Calculations on Al7PAs6 (R3m) with PET-MAD-S 1.6 (machine-learned potential) yield an atomic volume of 22.6 Å3/atom.